Simulation summary

Al3Ga2Sc3P8 (Cmm2), -1.6% biaxial strain in the (001) plane by HSE06 hybrid DFT => calculated Eg^dir 1.602 eV
Mo2W2S5Te3 (P3m1), -2.4% uniaxial strain along [11-20] by HSE06+D3(BJ) => calculated Eg^dir 1.099 eV
Hf2Sn3Se10 (C2/m), +1.5% biaxial strain in the (001) plane by r2SCAN+D3(BJ) (remark: doubtful: the gap is so narrow that the bands may be crossed or inverted) => calculated Eg^dir 0.447 eV
La2ScInO6 (P21/c) by r2SCANh => calculated Eg^dir 5.190 eV